Computed values

At the r2SCAN+rVV10//rev-vdW-DF2 level, the reaction Mo(N(CH3)2)* → Mo(CH3NCH2)* + H* on Mo(321) (remark: the same calculation in rev-vdW-DF2 missed its lab check) shows a transition-state energy relative to the adsorbed reactant of 0.48 eV.
According to DFT (r2SCAN), an O atom (bonded to 1 In, 2 Ga and 1 Zn; 3.01 Å from the defect) at an O vacancy holding one H (charge -1; as H on metal; the missing O was bonded to 1 In and 3 Zn; nearest metals In at 1.4 Å, Zn at 2.2 Å, Zn at 2.4 Å, Zn at 3.0 Å and In at 3.2 Å) in a-InGaZnO4 (remark: not checked against measurements; a learned potential made the glass; metals trap two of the electrons, and in HSE06 such forms are almost never as stable as charge +1; includes a lasting rearrangement of the glass; without the cell's charged background, about 0.2 eV higher per unit of positive charge; with the core hole its sign may differ) has an O 1s binding energy shift without final-state effects, relative to the O average in the defect-free film of 0.32 eV and an initial-state O 1s core-level binding energy shift relative to the same atom in the defect-free structure of -0.15 eV.
According to DFT (r2SCAN), an extra Ti atom in amorphous Ru80P20 (relaxed from the largest voids, mean over sites) (remark: this method missed its lab check; a learned potential made the glass; other atoms move most in some hops; single hops understate the barrier to diffusion) has a lowest single-hop migration barrier of 1.74 eV.
At the RPBE ΔSCF on r2SCAN+rVV10 geometries level, a surface Ru atom (bonded to 6 Al and 4 Ru, and to C and Ga of the adsorbate; 0.2 Å above the adsorbate-free surface's top heavy atom) beside reacted GaMe3 (split into CH3Ga (on Ru), CH3 (on Ru) and CH3 (on Al and Ru)) on clean RuAl(110) surface (adsorbed at an areal density of 1.00/nm²) (remark: its lab check passed, but had no case like this; its calibration, in a metal, may not carry over; other products may be lower) shows a Ru 3d5/2 BE (vs. EF, one-point calibration to experiment) of 279.01 eV.
At the LDA on r2SCAN+rVV10 geometries level, a ferroelectric o-phase (Pca21) Hf0.5Zr0.5O2 (111) layer between two grounded Ru (0001) contacts (6 cation planes thick, ordered alloy, hcp Ru strained to fit the film, abrupt single-domain model, polarization counted from cubic fluorite, with La in place of all the outermost cations and 1/2 O removed for each outermost cation at its top interface, at the bottom electrode) (remark: the same calculation in r2SCAN+rVV10 missed its lab check; includes any change in the interface's bonding) shows an electron barrier change ΔΦn upon polarization switching (away from the electrode minus toward it) of -0.19 eV.
At the LAK on r2SCAN geometries level, an O atom (bonded to 2 In and 1 Zn at 1.99 to 2.05 Å) in amorphous mixed oxide of indium, gallium and zinc in the atomic proportions 10:1:1 (non-defective cell, melt-quench realization 2) (remark: such values missed their lab check; a learned potential made the glass) shows a C_Q(¹⁷O) of 4.24 MHz.
According to rev-vdW-DF2, a supported Rh2 cluster on low-cristobalite SiO2(101) covered with OSiMe3 at 2.4 groups/nm² and OH at 2.4 groups/nm² (lowest-energy isomer identified, without surface reaction) (remark: the same calculation in r2SCAN+rVV10 missed its lab check; an atom lies within the surface; may include a change of the surface itself; rests on an intact structure that is metastable against reacting with the surface; the flat form isn't level) has a cluster binding energy per atom vs. separated adatoms on the surface (positive = bound) of 0.64 eV and a single-atom removal energy, referenced to an isolated adatom on the surface of 1.29 eV.
According to r2SCAN + Boltzmann transport with a constant mean free path, C15 CaPt2 [Fd-3m] (r2SCAN-optimized geometry) (remark: this method missed its lab check; the mean Hall coefficient's sign depends on the scattering that is assumed; the bands' parts of the mean Hall coefficient nearly cancel, so unequal scattering could change even its sign) has an ordinary low-field Hall coefficient RH at 295 K (negative for electrons) of -0.601 ×10⁻¹⁰ m³/C.
At the LAK on r2SCAN geometries level, a Zn atom (neighbours O at 1.88, 1.90 and 2.08 Å; H at 1.76 Å; nearest metal Zn at 2.69 Å; 1.76 Å from the defect) at an O vacancy holding two H (charge +1; as two H on metals; the missing O was bonded to 4 Zn; nearest metals Zn at 1.8 Å, Zn at 2.1 Å, Zn at 2.5 Å, Zn at 2.8 Å and Ga at 3.4 Å) in amorphous mixed oxide of indium, gallium and zinc in the atomic proportions 1:3:6 (remark: a learned potential made the glass; the structure isn't a minimum in HSE06; the isotropic part lacks core polarization; this form is never the stable one in HSE06) shows an A_iso(⁶⁷Zn) of -20.3 MHz, a smallest-magnitude ⁶⁷Zn A-tensor principal component of -12.2 MHz, an intermediate-magnitude principal value of the ⁶⁷Zn hyperfine tensor of -20.2 MHz and a largest-magnitude principal value of the ⁶⁷Zn hyperfine tensor of -28.6 MHz.
At the DFT (r2SCAN) level, the Σ37 (743)[-111] symmetric tilt grain boundary in fcc Rh (remark: not checked against measurements) shows a separation energy of 3.94 J/m².
According to r2SCAN+rVV10, polar o-ZrO2 with 3.12% of the cations replaced by Mg and 1.56% of the O sites left vacant as compensation (+2% biaxial strain relative to the polar phase's (001) plane, lowest-energy orientation for this phase, one Zr31MgO63 SQS cell) (remark: not checked against measurements) has an energy relative to the polar orthorhombic Pca2_1 film of -13.5 meV per formula unit.
At the ωB97M-V/SMD//B3LYP-D4 level, the aqueous cleavage of the Si-O bond of SiH-O at a corner of the cage Si4O6, whose other corners bear H (a cluster model of hydrogen silsesquioxane) by water (3 further explicit waters, in pure water, associative path) (remark: this method missed its lab check; in ωB97M-V/SMD it lies below a neighboring minimum, so is no barrier from that side) shows a free energy at 25 °C of the second activated complex (2 hydrogen transfers) relative to the sum of the individual reactant free energies of 49.3 kJ/mol and a relative Gibbs energy of transition state 3 (Si-O cleavage and 2 H transfers, separated reactants = 0, 25 °C) of 51.9 kJ/mol.
At the r2SCAN+rVV10 level, coherently strained V on Au(111) (overlayer coverage Θ = 1 monolayer) shows a work function, φ of 4.63 eV, a closest film–substrate contact to Au, first film layer of 2.74 Å, a Bader atomic charge averaged over the first layer of 0.46 e, an absolute Hirshfeld spin moment per atom of the top layer of 2.87 Bohr magnetons and a d-band center (εd) of the topmost layer relative to EF of 0.67 eV.
According to B2GP-PLYP-D3(BJ)//ωB97X-D3(BJ), the gas-phase dissociative electron attachment e⁻ + Nb(NtBu)(NEt2) → Nb(NEt2) + NtBu⁻ (remark: not checked against measurements; a ground state's spin is unsure) has a thermochemical reaction threshold ΔE(0 K) of 5.25 eV.
At the rev-vdW-DF2 level, the band of the symmetric Si-C stretch of CH3 bonded to Si (one mode per cell) at the reacting site after the step O-H* + SiMe3(NMe2) → O-SiMe3* + HNMe2 on hydroxylated m-HfO2(-111) with 2.3 terminal and 2.3 bridging OH groups per nm² (simulation cell of 1.3 nm²) (remark: such values missed their lab check in r2SCAN+rVV10; the product may have lower forms) shows a band position (harmonic approximation) of 601 1/cm.
At the DFT (r2SCAN) level, an extra Ru atom in amorphous Ta2O5 (charge +3, mean over cells) (remark: a learned potential made the glass) shows a Bader charge of Ru in the initial state of the migration of 1.55 e, a net spin moment at the start of migration of 1 Bohr magnetons, a NN distance of Ru (initial state, IS, of the migration path) of 1.96 Å and a distortion energy of the amorphous matrix in the initial state of migration of 4.83 eV.